Calculated properties

When the carbon-fluorine pair (C_{O}–F_{O}) in bixbyite indium sesquioxide (charge 0, spin 1/2, about C1 symmetry, nucleus: In with 1 C at 2.11 Å and 4 O at 2.14 to 2.28 Å, 2.11 Å from the atom with the most spin) is calculated with hybrid DFT (HSE06) (remark: this charge is never the stable one), the quadrupolar coupling constant CQ of ¹¹⁵In is -458 MHz, the EFG asymmetry parameter η is 0.09, the Voronoi spin population of the atom is 0.006 electrons, the s contribution to the site's PAW-sphere spin magnetisation is -0.009 electrons and the d contribution to the site's PAW-sphere spin magnetisation is 0.007 electrons.
We ran RPBE on rescaled r2SCAN geometries on a free-standing (0001) nanofilm (thickness 1.34 nm) of rhenium (Re) in P63/mmc, #194 (6-monolayer film, J ∥ [11-20], 300 K) (remark: not checked against measurements) and found that its width-normalised ballistic conductance for a chemical potential shift of -0.2 eV is 24.8 G₀/nm, its width-normalised ballistic conductance for a chemical potential shift of -0.1 eV is 22.5 G₀/nm, its width-normalised ballistic conductance for a chemical potential shift of +0.1 eV is 18.0 G₀/nm and its width-normalised ballistic conductance for a chemical potential shift of +0.2 eV is 16.0 G₀/nm.
When a random distribution of Ti on the Sc sublattice of scandium trialuminide (Al3Sc) in Pm-3m, #221 (2.9 defects per 100 lattice sites, i.e. 12% of the Sc sublattice) is calculated with r2SCAN on PBEsol geometries, the Fermi-level DOS per atom is 0.30 states/(eV atom).
We ran harmonic transition-state theory on RPBE//rev-vdW-DF2 on the reaction Rh(EtCp)(cod)* → Rh(cyclo[C(CHCH3)CHCHCHCH])(cod)* + H* on Rh(211) precovered with 7.9 O per nm² (1.78 nm² cell, cod: 1,5-cyclooctadiene) (remark: the barrier may be too high, as the path starts above the reactants' lowest state; the surface itself rearranges; the layer rearranges into a higher form than its reference, and a lower one may exist; any barrier to entering the layer is left out; may be too fast, as any rise to the separated fragments isn't counted) and found that its base-10 logarithm of the reaction probability per incident gas molecule at 300 °C, if not blocked by the layer is -21.1.
We ran r2SCAN+rVV10 on the reaction H* + H* → H2(g) (recombinative desorption) at two bonded surface atoms (Ga-H and Bi-H) on otherwise uncovered (110) surface of GaAs (lateral cell area of 1.35 nm²) (remark: this method missed its lab check on barriers) and found that its Ea is 0.68 eV and its reverse activation barrier measured from the adsorbed final state is 1.21 eV.
We ran r2SCAN+rVV10 on TaCl5 on the rutile TiO2 (110) surface, bare (non-dissociative adsorption, θ = 0.87 nm⁻²) (remark: at best metastable, as a reacted form is lower in r2SCAN+rVV10) and found that its net charge of the adsorbed species by Bader partitioning is 0.05 e and its shift in the local vacuum level above the surface upon adsorption is -0.80 eV.
When the aqueous cleavage of the Si-H bond of SiH2(CH3)-H (a cluster model of hydrogen-rich SiC or SiCO) by HF2⁻ (3 further explicit waters, etchant at 1 mol/L, associative path) is calculated with r2SCAN-D4/SMD//B3LYP-D4 (remark: this method missed its lab check), the activation free energy at 25 °C (largest rise from the reactants or any earlier minimum) is 79.5 kJ mol⁻¹ and the log10(k_Eyring/s⁻¹) per bond at 25 °C with 1 mol/L etchant is -1.1.
When the reaction Si-CH3 + CH3OH → Si-OCH3 + CH4 of one molecule with one Si-CH3 bond in OSG (SiCOH) with one methyl group per Si atom (modeled as Si22C22O33H66) (single site chosen for a low-energy product: bond length 1.85 Å, Si under attack with 3 O and 1 C neighbors, departing C with 3 H and 1 Si neighbors and angles to the bond of 111°, 111° and 112°) is calculated with rev-vdW-DF2 on r2SCAN+rVV10 geometries (remark: not checked against measurements; the glass is a bond-switching model), the initial-state energy (molecule next to the bond) referenced to the free gas and the bare glass is 0.06 eV.